DFT results

formula  system  theory  remark  net Mo growth per cycle (300 °C) [atoms/nm²]
plasma-free ALD of Mo metal on Mo(110) by successive pulses of Mo(CO)6, O2 and NH3  doses: 10 Pa for 2 s then 100 Pa for 10 s then 100 Pa for 10 s, with 5 s purges  a mean-field microkinetic model on r²SCAN+rVV10//rev-vdW-DF2 (worse than guessing on published processes)  this model missed its lab check; the model has no sink for the precursor's carbon, so any that stays limits growth; saturation is unsure, as dense layers rebuild the surface; unlimited, CVD-like growth from an endless supply of gas, with solid MoC favoured  2300